Within r2SCAN+D3(BJ), trigonal Mg$_2$HgS$_2$Se in P3m1, no. 156 (remark: doubtful: it includes the strain energy of another functional's geometry) is found to have a ΔH$_f$ of -1.15 eV per atom.
Within PBEsol, Mg2SnGeO6 in R3 (+0.8% uniaxial strain along [1-100]) is found to have a lattice parameter a of 5.158 Å, a cell parameter along the c axis of 13.83 Å, a ρ of 5.281 g/cm3, a mean nearest-neighbour (NN) spacing of 1.958 Å, a minimum distance from Ge to its nearest neighbors of 1.878 Å and a maximum first-shell Ge–neighbour separation r$_{max}$ of 1.987 Å.
β-ZnNi in Pm$\bar{3}$m, no. 221 was studied in PBEsol, where its ρ equals 9.003 g/cm3, its mean nearest-neighbour (NN) spacing equals 2.459 Å, its lattice parameter a equals 2.839 Å and its mean distance d$_{avg}$ of the 8 nearest atoms from the Zn site equals 2.459 Å. Measurements on ZnNi (Pm-3m) find a = 2.92 Å (β, cP2).
monoclinic Ni$_4$GeSi$_3$ in Pm, no. 6 was studied in LDA, where its lattice parameter a equals 5.135 Å, its unit cell dimension b equals 3.338 Å, its cell parameter along the c axis equals 5.534 Å, its ρ equals 6.856 g/cm3, its mean nearest-neighbour (NN) spacing equals 2.258 Å and its lattice angle β of the conventional cell equals 90.06 °.
Within revPBE, rhombohedral iron tin silicide (Fe$_4$SnSi$_3$) in R3, no. 146 is found to have a N(E) within ~0.2 eV of E$_F$ of 0.827 states/eV per atom, a spin polarisation near the Fermi level of -71.41 % and a max. atomic spin moment m$_s$ of 1.405 μB.
orthorhombic potassium lanthanum silicide (KLaSi$_4$) in Pmmm, no. 47 (+3% biaxial (100) strain at constant perpendicular cell length) was studied in PBE, where its mean nearest-neighbour (NN) spacing equals 2.691 Å, its minimum distance from La to its nearest neighbors equals 3.335 Å and its maximum first-shell La–neighbour separation r$_{max}$ equals 3.433 Å.
Within LDA, FeB-type NiY in Pnma, no. 62 is found to have a N(E) within ~0.2 eV of E$_F$ of 0.744 states/eV per atom.
cubic TiRh intermetallic in Pm$\bar{3}$m, no. 221 (constrained to the FeRh lattice) was studied in PBEsol, where its N(E) within ~0.2 eV of E$_F$ equals 1.278 states/eV per atom and its average v$_F$ equals 3.751 10⁵ m/s.
Within PBEsol, tetragonal calcium manganese nickel oxide (Ca$_2$MnNiO$_6$) in P4/mmm, no. 123 is found to have a N(E) within ~0.2 eV of E$_F$ of 0.678 states/eV per atom, a spin polarisation near the Fermi level of 56.79 % and a max. atomic spin moment m$_s$ of 2.195 μB.
Within PBEsol, Mg2ZrTiO6 in P4mm is found to have a cell volume per atom of 13.1 Å3/atom.
Fe3NiC in Pm-3m was studied in PBEsol, where its ρ equals 7.852 g/cm3, its mean nearest-neighbour (NN) spacing equals 2.000 Å, its lattice parameter a equals 3.693 Å and its mean distance d$_{avg}$ of the 6 nearest atoms from the C site equals 1.847 Å.
monoclinic cobalt nickel silicide (Co$_4$NiSi$_{10}$) in C2/m, no. 12 was studied in PET-OMat-S (machine-learned potential), where its ΔH$_f$ equals -0.44 eV per atom.
Within HSE06@PBE, trigonal Ga$_4$Se$_3$S in P3m1, no. 156 is found to have a computed minimum direct band gap of 1.682 eV.
tetragonal strontium manganese vanadium oxide (Sr$_2$MnVO$_6$) in P4/mmm, no. 123 was studied in LDA, where its N(E) within ~0.2 eV of E$_F$ equals 0.223 states/eV per atom, its spin polarisation near the Fermi level equals -27.31 % and its max. atomic spin moment m$_s$ equals 2.586 μB.
rhombohedral silver niobium tungsten oxide (AgNbWO$_6$) in R3, no. 146 was studied in PBEsol, where its computed minimum direct band gap equals 2.025 eV.
Within SevenNet-l3i5 (machine-learned potential), tetragonal potassium bismuth oxide (KBiO$_2$) in P4mm, no. 99 (remark: doubtful: it relaxed to a cell whose proportions differ from the given one's by over 8%) is found to have a ΔH$_f$ of -1.15 eV per atom.
Within PET-OMat-S+D3(BJ) (machine-learned potential), monoclinic Sr$_2$CP$_2$Cl$_2$ in C2/m, no. 12 (-3% biaxial (001) strain at constant perpendicular cell length) (remark: without LO-TO splitting) is found to have a highest phonon wavenumber at q = 0 (without LO–TO splitting) of 1315 1/cm.
Within PBEsol, trigonal GaInNSb in P3m1, no. 156 (+1% isotropic strain within the (0001) plane) (remark: doubtful) is found to have an average v$_F$ of 3.951 10⁵ m/s.
monoclinic lutetium tantalum oxide (LuTa$_3$O$_9$) in P2$_1$/m, no. 11 (-2.25% isotropic strain within the (100) plane) was studied in r2SCAN, where its cell volume per atom equals 11.9 Å3/atom.
Co2Ni3Si10 in C2/m was studied in PBE, where its minimum distance from Ni to its nearest neighbors equals 2.331 Å and its maximum first-shell Ni–neighbour separation r$_{max}$ equals 2.371 Å.
WC-type VN was studied in LDA (remark: doubtful: it includes the strain energy of another functional's geometry), where its total energy with respect to the P63/mmc structure equals -75.76 meV/atom.
Within GW (G0W0@PBE), Sn2HfGeAs4 in Cm is found to have a computed bandgap energy of 0.53 eV.
Within PBEsol, Pt6GeSi2 in P-62m (-3% uniaxial strain along [11-20], other dimensions held) is found to have a N(E) within ~0.2 eV of E$_F$ of 0.204 states/eV per atom, a strain-induced change in total energy of 12.07 meV/atom and a tension-positive uniaxial stress of -8.981 GPa.
SmBCO (Cu$_3$SmBa$_2$O$_7$) (-3% isotropic strain within the (001) plane) was studied in PET-OMat-S (machine-learned potential), where its strain-induced change in total energy equals 22.57 meV/atom and its half-trace of the in-plane stress tensor (compression negative) equals -9.064 GPa.